Simulation summary

Formula, Symmetry, Theory, Result
tetragonal MgPd, P4/mmm, r2SCAN, bulk modulus 105 GPa
triclinic copper(II) tungstate, -, "r²SCAN+U, with HSE06's ε∞", "highest vibration at Γ, with the longitudinal shift 954 cm⁻¹; largest principal refractive index 2.31"